Calculated properties

Ba8Sr8Ga16O39(O2) (P1) (no spin) was studied in r2SCAN, where its computed least direct gap equals 3.56 eV.
ScAl$_3$ (No. 166) was studied in r2SCAN, where its net moment equals 0.00 μB/atom.
ZrTi$_3$N$_4$ (201) (No. 65) (sites: 2) was studied in RPA, on RPBE's structures, where its adsorption energy of CO in the RPA equals -0.47 eV.
orthorhombic CaZrO3 (Pnma) was studied in r2SCAN, where its depth of the self-trapped hole's level equals 1.87 eV, its hole self-trapping energy equals 0.69 eV and its depth of the level of a hole self-trapped on O equals 1.87 eV.